Simulation summary

transition-state theory on r2SCAN+rVV10 predicts that (cyclopentadienyl)trimethoxohafnium adsorbed on clean tungsten (110) surface (supercell area of 1.13 nm²) has an Arrhenius E<sub>a</sub> for molecular desorption at 250 °C of 3.77 eV, a log10 of the frequency factor for molecular desorption in s⁻¹ at 250 °C of 23.2, a base-10 logarithm of the rate constant for desorption of the intact molecule in s⁻¹ at 150 °C of -21.8, a base-10 logarithm of the rate constant for desorption of the intact molecule in s⁻¹ at 250 °C of -13.2, a base-10 logarithm of the rate constant for desorption of the intact molecule in s⁻¹ at 350 °C of -7.4 and a base-10 logarithm of the rate constant for desorption of the intact molecule in s⁻¹ at 450 °C of -3.2. transition-state theory on ωB97M-V//r2SCAN+rVV10 gives trimethylaluminium adsorbed on a full inhibitor layer of acetic acid (bound by AcOH + OH* → C2H3O2* + H2O; 3.4 per nm²) on a-SiO<sub>2</sub> with a surface OH coverage of 4.1 per nm² (supercell area of 1.45 nm²) (remark: not checked against measurements; one patch of a glass that a learned potential made; the slab has a lower form; with estimated vibrations) an Arrhenius E<sub>a</sub> for molecular desorption at 250 °C of 1.20 eV, a base-10 logarithm of the rate constant for desorption of the intact molecule in s⁻¹ at 150 °C of 4.6, a base-10 logarithm of the rate constant for desorption of the intact molecule in s⁻¹ at 250 °C of 7.3 and a base-10 logarithm of the rate constant for desorption of the intact molecule in s⁻¹ at 350 °C of 9.1. transition-state theory on HSE06-D3(BJ)//r2SCAN+rVV10 gives Mo(CO)6 adsorbed on a full inhibitor layer of CF3COOH (bound by CF3COOH + OH* → C2O2F3* + H2O; 3.6 per nm²), less one molecule per cell, on a-Al<sub>2</sub>O<sub>3</sub> with a surface OH coverage of 7.2 per nm² (supercell area of 1.11 nm²) (remark: not checked against measurements; one patch of a glass that a learned potential made; the slab has a lower form; with estimated vibrations) an Arrhenius E<sub>a</sub> for molecular desorption at 250 °C of 0.90 eV, a base-10 logarithm of the rate constant for desorption of the intact molecule in s⁻¹ at 150 °C of 6.0, a base-10 logarithm of the rate constant for desorption of the intact molecule in s⁻¹ at 250 °C of 8.1 and a base-10 logarithm of the rate constant for desorption of the intact molecule in s⁻¹ at 350 °C of 9.4. transition-state theory on HSE06-D3(BJ)//r2SCAN+rVV10 gives tricarbonyl(trimethylenemethane)ruthenium adsorbed on a full inhibitor layer of butanal (bound by butanal → C4H8O*; 0.9 per nm²) on amorphous Si<sub>3</sub>N<sub>4</sub> surface with 4.3 NH<sub>2</sub> nm⁻² and 4.3 NH nm⁻² (supercell area of 1.16 nm²) (remark: not checked against measurements; one patch of a glass that a learned potential made; the slab has a lower form; with estimated vibrations) an Arrhenius E<sub>a</sub> for molecular desorption at 250 °C of 0.71 eV, a base-10 logarithm of the rate constant for desorption of the intact molecule in s⁻¹ at 150 °C of 9.1, a base-10 logarithm of the rate constant for desorption of the intact molecule in s⁻¹ at 250 °C of 10.7 and a base-10 logarithm of the rate constant for desorption of the intact molecule in s⁻¹ at 350 °C of 11.8. transition-state theory on optB88-vdW//r2SCAN+rVV10 predicts that butylamine adsorbed on bare Mo(110) (1.12 nm² cell) (remark: not checked against measurements) has an Arrhenius E<sub>a</sub> for molecular desorption at 250 °C of 1.49 eV, a base-10 logarithm of the rate constant for desorption of the intact molecule in s⁻¹ at 150 °C of 0.1, a base-10 logarithm of the rate constant for desorption of the intact molecule in s⁻¹ at 250 °C of 3.5, a base-10 logarithm of the rate constant for desorption of the intact molecule in s⁻¹ at 350 °C of 5.8 and a base-10 logarithm of the rate constant for desorption of the intact molecule in s⁻¹ at 450 °C of 7.4. transition-state theory on r2SCAN+rVV10 predicts that (cyclopentadienyl)tris(dimethylamido)hafnium adsorbed on a full inhibitor layer of isopropanol (bound by iPrOH → C3H7O* + ½ H2; 3.8 per nm²), less one molecule per cell, on clean ruthenium (0001) surface (supercell area of 1.57 nm²) (remark: not checked against measurements; with estimated vibrations) has an Arrhenius E<sub>a</sub> for molecular desorption at 250 °C of 1.57 eV, a log10 of the frequency factor for molecular desorption in s⁻¹ at 250 °C of 23.9, a base-10 logarithm of the rate constant for desorption of the intact molecule in s⁻¹ at 150 °C of 5.1, a base-10 logarithm of the rate constant for desorption of the intact molecule in s⁻¹ at 250 °C of 8.7 and a base-10 logarithm of the rate constant for desorption of the intact molecule in s⁻¹ at 350 °C of 11.1. transition-state theory on optB88-vdW//r2SCAN+rVV10 gives bis(cyclopentadienyl)dihydridomolybdenum adsorbed on TiN (100), bare (supercell area of 1.16 nm²) (remark: not checked against measurements; crowded by its periodic images; the adsorbed molecule has a nearly broken bond) an Arrhenius E<sub>a</sub> for molecular desorption at 250 °C of 2.02 eV, a base-10 logarithm of the rate constant for desorption of the intact molecule in s⁻¹ at 150 °C of -6.2, a base-10 logarithm of the rate constant for desorption of the intact molecule in s⁻¹ at 250 °C of -1.5, a base-10 logarithm of the rate constant for desorption of the intact molecule in s⁻¹ at 350 °C of 1.6 and a base-10 logarithm of the rate constant for desorption of the intact molecule in s⁻¹ at 450 °C of 3.8. transition-state theory on r2SCAN+rVV10 gives (dimethylamino)trimethylsilane adsorbed on Cu<sub>2</sub>O(100) surface bearing 5.6 bridging OH groups per nm², representing the native oxide of copper (supercell area of 1.43 nm²) (remark: not checked against measurements) an Arrhenius E<sub>a</sub> for molecular desorption at 250 °C of 0.89 eV, a log10 of the frequency factor for molecular desorption in s⁻¹ at 250 °C of 17.8, a base-10 logarithm of the rate constant for desorption of the intact molecule in s⁻¹ at 150 °C of 7.2, a base-10 logarithm of the rate constant for desorption of the intact molecule in s⁻¹ at 250 °C of 9.2, a base-10 logarithm of the rate constant for desorption of the intact molecule in s⁻¹ at 350 °C of 10.6 and a base-10 logarithm of the rate constant for desorption of the intact molecule in s⁻¹ at 450 °C of 11.5.